Computed values

1. the aqueous cleavage of the Si-N bond of Si(NH2)(OH)2-N(SiH3)2 (a cluster model of silicon nitride) by F⁻ with NH4⁺, 3 further explicit waters, etchant at 1 mol/L, its parts already together, associative path: r2SCAN-D4/SMD//B3LYP-D4 (remark: this method missed its lab check) Gibbs energy of the third reaction intermediate (adduct) minus the summed Gibbs energies of the individual reactants at 25 °C 15.9 kJ mol⁻¹, relative Gibbs energy of TS4 (Si-N bond breaking, 25 °C, separated reactants set to zero) 29.3 kJ mol⁻¹, G(product complex) − G(separated reactants) at 25 °C -43.8 kJ mol⁻¹
2. α-cristobalite SiO2 (101) with a trimethylsiloxy grafting density of 2.4 nm⁻² and a surface OH density of 2.4 nm⁻², F atom (in a molecule with no bond to the surface; bonded to Cl) of intact adsorbed ClF3, surface coverage 0.61 nm⁻²: r2SCAN+rVV10 (remark: one of several forms of this termination; at best metastable, as a reacted form is lower) d(F–Cl) 1.63 Å, height relative to the topmost heavy atom of the surface before adsorption 0.2 Å
3. clean Ti(0001), ordered monolayer of the phosphonic acid C12H27O3P (R-PO(OH)2 → RPO3H* + ½ H2, R = dodecyl), 1-molecule cell, 3.37 molecules/nm²: rev-vdW-DF2 (remark: r2SCAN+rVV10's magnetism here may be an artefact; without spin, though the layer may be magnetic) number of gauche defects in the tails 0 per cell, average number of molecule–surface bonds 4 per molecule, average distance from the adsorbate's O to the surface Ti atoms it is bonded to 2.20 Å
4. atomic I adsorbed on Si-terminated Mo3Si(110) precovered with 11.8 Si per nm², in-plane cell area 1.35 nm²: optB88-vdW//rev-vdW-DF2 (remark: the same calculation in rev-vdW-DF2 missed its lab check on clean surfaces; the surface itself rearranges) E_ads (negative if bound) -2.45 eV, adsorption energy difference from the bare surface (positive if weaker) 0.10 eV
5. amorphous oxide of Ga and Zn in the atomic ratio 2:1, O atom (bonded to 2 Ga and 1 Zn; 3.89 Å from the defect) at interstitial H (charge +1; as a hydroxyl; nearest metals Ga at 2.4 Å, Ga at 2.6 Å, Zn at 2.6 Å, Ga at 2.6 Å and Zn at 3.2 Å): r²SCAN (remark: not checked against measurements; a learned potential made the glass; without the cell's charged background, about 0.2 eV higher per unit of positive charge; with the core hole its sign may differ) initial-state O 1s core-level binding energy shift relative to the O average in the defect-free film -0.33 eV, O 1s binding energy shift in the initial-state approximation, relative to the same atom without the defect -0.01 eV
6. sinoite (disilicon dinitride oxide), nearest-neighbor P(Si)–P(Si) pair, charge -1, spin 1/2, about C1 symmetry, nucleus: O with 2 Si at 1.62 Å, 3.16 Å from the atom with the most spin: r2SCAN on HSE06 geometries (remark: this charge is never the stable one) ¹⁷O nuclear quadrupole coupling e²Qq/h -5.31 MHz, spin density integrated over the atom's Voronoi cell 0.039 electrons
7. H/Si(110) at a coverage of one H on every top-layer Si atom, etch step (*Si)(*SiH)2SiCl + HF(g) → (*Si)(*SiH)SiClF + *SiH2 (HF breaking the Si-Si chain bond), simulation cell of 1.25 nm²: HSE06-D3(BJ)//r2SCAN+rVV10 with a ωB97M-V cluster correction (remark: r2SCAN+rVV10 missed its lab check on barriers) barrier height ΔE‡ above the adsorbed pre-reaction complex 2.35 eV, transition-state energy minus the sum of the isolated reactant energies 2.14 eV, Ea (reverse) 2.00 eV
8. Sr5Ti4O13:K,Ta (RP structure, 2 K_Sr and 2 Ta_Ti per 2 f.u.), lowest-energy arrangement among those sampled, no residual stress, space group C2, a ≤ b on the ideal RP lattice, single domain, 0 K, constant-strain conditions: r2SCAN+rVV10 with PBEsol's Born charges and ε∞ (remark: this method missed its lab check; functionals disagree over twofold along one direction; the cell is polar, so this may be a frozen ferroelectric's response) average static dielectric constant 143, total (electronic + ionic) dielectric constant along a 201, εb(0) 203, static relative permittivity along the c axis 24.7
9. gaseous As(OH)(OiPr), name: hydroxo(isopropoxo)arsenic: ωB97M-V//ωB97X-D3(BJ) (remark: not checked against measurements) adiabatic ionization energy 6.93 eV
10. gas-phase reaction Hf(N(CH3)2)4 + Si(NH2)4 → Hf(N(CH3)2)3(NH2) + Si(NH2)3(N(CH3)2), second reactant: a molecular model of an amino group; surface modeled: silicon nitride: ωB97X-D3(BJ) length of the first reactant's hafnium–nitrogen bond undergoing reaction 2.05 Å, Mayer bond order of the reacting Hf-N bond in the first reactant 1.04, atomic charge of Hf in the first reactant from Hirshfeld population analysis 0.70 e, second reactant's reacting Si–N bond length 1.72 Å, MBO of the reacting Si–N bond in reactant 2 1.18, Hirshfeld atomic charge q(Si) in the second reactant 0.46 e
11. gaseous ZrCl2I, name: dichloroiodozirconium: binary-encounter-Bethe (BEB) theory on G0W0 levels//ωB97X-D3(BJ) (remark: not checked against measurements) electron-impact ionisation rate coefficient for Maxwellian electrons at kT = 2 eV 6.8e-16 m³/s, electron-impact ionisation rate coefficient for Maxwellian electrons at kT = 3 eV 5.1e-15 m³/s, electron-impact ionisation rate coefficient for Maxwellian electrons at kT = 5 eV 3e-14 m³/s, electron-impact ionisation rate coefficient for Maxwellian electrons at kT = 10 eV 1.4e-13 m³/s
12. gaseous TiCl3(NMe2), name: trichloro(dimethylamido)titanium: CCSD(T)//ωB97X-D3(BJ) (remark: not checked against measurements) IP_vert 9.55 eV, vertical electron affinity (VEA) 1.43 eV, EA (adiabatic) 1.96 eV
13. am-InGaZnO4, hydroxyl's H at interstitial H (charge +1): HSE06 on r2SCAN geometries (remark: such values missed their lab check, which had only other elements; a learned potential made the glass; some sites aren't minima in HSE06; some sites include a lasting rearrangement of the glass) mean magnitude of the ²H quadrupolar coupling constant C_Q over the 12 sites whose O is bonded to 1 In and 2 Zn 0.242 MHz
14. amorphous oxide of In and Zn in the atomic ratio 1:1, 36 In atoms, melt-quench model no. 5, without defects: r²SCAN (remark: not checked against measurements; a learned potential made the glass) rms deviation of per-atom initial-state In 1s shifts from their mean 0.21 eV, minimum initial-state ΔBE(In 1s) referenced to the average BE -0.42 eV, highest initial-state In 1s binding energy minus the mean for the same atoms 0.50 eV
15. Si(OH)3-OAs(OH)2 + H2F3⁻ reaction in water (Si–O cleavage, cluster model of arsenic-doped oxide), associative attack at 1 molar etchant, with 3 more water molecules included explicitly: ωB97M-V/C-PCM//B3LYP-D4 (remark: this method missed its lab check) Gibbs free energy barrier at 25 °C (largest rise from the reactants or any preceding minimum) 48.2 kJ mol⁻¹, log10 of the Eyring rate constant per bond (s⁻¹) at 25 °C and 1 M etchant 4.3
16. carbon on the oxygen site with added hydrogen near the interface of a-HfO2 on a-In3GaZn2O8, at a depth of 0.5 Å in amorphous In3GaZn2O8 from interface 1: r²SCAN (remark: one site in one model; a metastable level in HSE06; the glass itself may hold the carrier; the same calculation in HSE06 missed its lab check) (0/-1) charge transition level above the a-In3GaZn2O8 VBM 1.15 eV